Calculated properties

According to r2SCAN+rVV10, HgOsO4 (No. 15) has an interband contribution to ε2 at 0.5 eV of 25, an interband contribution to ε2 at 0.75 eV of 17, an interband contribution to ε2 at 1 eV of 11, an interband contribution to ε2 at 1.25 eV of 4.0, an interband contribution to ε2 at 1.5 eV of 1.8 and an interband contribution to ε2 at 2 eV of 0.81.
According to r2SCAN, CoCu7 (Fm-3m) has an interband contribution to ε2 at 3 eV of 7.1 and an interband contribution to ε2 at 5 eV of 7.1.
At the r2SCAN level, Ca3Cu2Ga4 (No. 12) shows an interband contribution to ε2 at 3 eV of 6.0 and an interband contribution to ε2 at 5 eV of 5.9.
At the r2SCAN level, Y5GeSe4 (No. 87) shows an interband contribution to ε2 at 0.5 eV of 15, an interband contribution to ε2 at 0.75 eV of 4.8, an interband contribution to ε2 at 1 eV of 2.3, an interband contribution to ε2 at 1.25 eV of 1.4, an interband contribution to ε2 at 1.5 eV of 1.2 and an interband contribution to ε2 at 2 eV of 3.2.
According to r2SCAN, Mg5Pd2Zn5 (No. 71) has an interband contribution to ε2 at 0.5 eV of 117, an interband contribution to ε2 at 0.75 eV of 60, an interband contribution to ε2 at 1 eV of 33, an interband contribution to ε2 at 1.25 eV of 25, an interband contribution to ε2 at 1.5 eV of 23 and an interband contribution to ε2 at 2 eV of 19.
According to r2SCAN, La2Ir4Ga3Sb (No. 115) has an interband contribution to ε2 at 3 eV of 14 and an interband contribution to ε2 at 5 eV of 7.6.
According to r2SCAN, Ni6Ge2P (No. 189) has an interband contribution to ε2 at 0.5 eV of 16, an interband contribution to ε2 at 0.75 eV of 20, an interband contribution to ε2 at 1 eV of 29, an interband contribution to ε2 at 1.25 eV of 36, an interband contribution to ε2 at 1.5 eV of 38 and an interband contribution to ε2 at 2 eV of 23.
According to r2SCAN, ZrCuGa (No. 194) has an interband contribution to ε2 at 3 eV of 18 and an interband contribution to ε2 at 5 eV of 11.